DFT results

We ran HISS on Sr2CaZn9 (space group C2/m, monoclinic) and found that its N(E) within ~0.4 eV of E_F is 0.379 states/eV per atom.

We ran DFT (r2SCAN) on ω-Ta (space group P6/mmm, hexagonal) and found that its N(E) within ~0.4 eV of E_F is 0.944 states/eV per atom.